In-Zn-O in the amorphous phase (In:Zn at. ratio 2:1), O atom (bonded to 3 In; 3.44 Å from the defect) at interstitial H (charge -1; as H on metal; nearest metals Zn at 1.6 Å, Zn at 1.8 Å, Zn at 2.9 Å, In at 2.9 Å and In at 3.1 Å); HSE06 on r²SCAN geometries (remark: such values missed their lab check; a learned potential made the glass; usually not the lowest form at this charge); oxygen-17 quadrupolar coupling C_Q 4.68 MHz
Ga-Zn-O in the amorphous phase (Ga:Zn at. ratio 2:1), O atom (bonded to 2 Ga and 1 Zn at 1.82 to 1.92 Å), defect-free, quenched sample 4; r2SCAN (remark: such values missed their lab check; a learned potential made the glass); oxygen-17 quadrupolar coupling C_Q 4.45 MHz; electric field gradient asymmetry parameter 0.26
Ga-Zn-O in the amorphous phase (Ga:Zn at. ratio 5:1), O atom (bonded to 2 Ga and 1 Zn; 2.87 Å from the defect) at an O vacancy holding one H (charge -1; as H on metal; the missing O was bonded to 3 Ga; nearest metals Ga at 1.8 Å, Ga at 1.8 Å, Ga at 1.9 Å, Zn at 3.6 Å and Ga at 3.6 Å); HSE06 on r²SCAN geometries (remark: such values missed their lab check; a learned potential made the glass; metals trap two of the electrons); oxygen-17 quadrupolar coupling C_Q 5.34 MHz
In-Zn-O in the amorphous phase (In:Zn at. ratio 1:2), O atom (bonded to 4 Zn; 3.22 Å from the defect) at an O vacancy (charge +2; the missing O was bonded to 1 In and 3 Zn; nearest metals Zn at 2.5 Å, In at 2.8 Å, Zn at 2.9 Å, Zn at 3.0 Å and Zn at 3.1 Å); r2SCAN (remark: such values missed their lab check; a learned potential made the glass); oxygen-17 quadrupolar coupling C_Q 2.00 MHz; electric field gradient asymmetry parameter 0.51
In-Zn-O in the amorphous phase (In:Zn at. ratio 1:3), O atom (bonded to 2 In and 2 Zn; 3.71 Å from the defect) at an O vacancy (charge +2; the missing O was bonded to 1 In and 3 Zn; nearest metals Zn at 2.3 Å, Zn at 2.3 Å, Zn at 2.5 Å, In at 2.5 Å and Zn at 3.1 Å); r2SCAN (remark: such values missed their lab check; a learned potential made the glass; includes a lasting rearrangement of the glass; the sign means little, as η is near 1); oxygen-17 quadrupolar coupling C_Q 2.23 MHz; electric field gradient asymmetry parameter 0.93
amorphous 3:1:1 indium-gallium-zinc oxide, O atom (bonded to 3 In; to 4 In without the defect; 1.58 Å from the defect) at interstitial H (charge -1; as a hydroxyl; nearest metals In at 2.3 Å, Zn at 2.3 Å, Zn at 2.6 Å, In at 2.7 Å and In at 2.8 Å); HSE06 on r²SCAN geometries (remark: such values missed their lab check; a learned potential made the glass; it may ionize in a larger cell; metals trap two of the electrons, and in HSE06 such forms are almost never as stable as charge +1); oxygen-17 quadrupolar coupling C_Q 2.94 MHz
Ga-Zn-O in the amorphous phase (Ga:Zn at. ratio 1:2), O atom (bonded to 1 Ga and 3 Zn; 3.92 Å from the defect) at an O vacancy holding two H (charge 0; as two H on metals; the missing O was bonded to 2 Ga and 1 Zn; nearest metals Zn at 1.7 Å, Ga at 2.3 Å, Ga at 2.3 Å, Zn at 3.4 Å and Ga at 3.4 Å); LAK on r²SCAN geometries (remark: such values missed their lab check; a learned potential made the glass); oxygen-17 quadrupolar coupling C_Q -2.20 MHz
amorphous 1:3:6 indium-gallium-zinc oxide, O atom (bonded to 1 Ga and 2 Zn; 3.30 Å from the defect) at an O vacancy (charge 0; the missing O was bonded to 1 Ga and 3 Zn; nearest metals Zn at 1.5 Å, Ga at 1.6 Å, Zn at 2.0 Å, Zn at 2.7 Å and Zn at 3.5 Å); LAK on r²SCAN geometries (remark: such values missed their lab check; a learned potential made the glass); oxygen-17 quadrupolar coupling C_Q 3.94 MHz
Ga-Zn-O in the amorphous phase (Ga:Zn at. ratio 1:1), O atom (bonded to 1 Ga and 2 Zn; to 1 Ga and 3 Zn without the defect; 2.77 Å from the defect) at an O vacancy holding one H (charge +1; as H on metal; the missing O was bonded to 1 Ga and 3 Zn; nearest metals Zn at 1.7 Å, Zn at 2.0 Å, Ga at 2.1 Å, Zn at 2.9 Å and Ga at 3.4 Å); LAK on r²SCAN geometries (remark: such values missed their lab check; a learned potential made the glass); oxygen-17 quadrupolar coupling C_Q 2.85 MHz
In-Ga-O in the amorphous phase (In:Ga at. ratio 3:1), O atom (bonded to 3 In and 1 Ga; 2.57 Å from the defect) at an O vacancy (charge +2; the missing O was bonded to 2 In and 2 Ga; nearest metals Ga at 2.0 Å, Ga at 2.1 Å, In at 2.6 Å, In at 2.7 Å and In at 3.6 Å); LAK on r²SCAN geometries (remark: such values missed their lab check; a learned potential made the glass); oxygen-17 quadrupolar coupling C_Q -2.37 MHz
In-Zn-O in the amorphous phase (In:Zn at. ratio 5:1), O atom (bonded to 4 In; 2.87 Å from the defect) at an O vacancy (charge 0; the missing O was bonded to 3 In; nearest metals In at 1.5 Å, In at 1.9 Å, In at 2.7 Å, In at 2.8 Å and Zn at 2.9 Å); LAK on r²SCAN geometries (remark: such values missed their lab check; a learned potential made the glass); oxygen-17 quadrupolar coupling C_Q 2.09 MHz
amorphous 2:1:3 indium-gallium-zinc oxide, O atom (bonded to 1 Ga and 2 Zn; 3.67 Å from the defect) at an O vacancy (charge +2; the missing O was bonded to 2 In and 2 Zn; nearest metals Zn at 2.1 Å, In at 2.3 Å, In at 2.3 Å, Zn at 2.4 Å and Zn at 3.5 Å); r2SCAN (remark: such values missed their lab check; a learned potential made the glass); oxygen-17 quadrupolar coupling C_Q 3.18 MHz; electric field gradient asymmetry parameter 0.66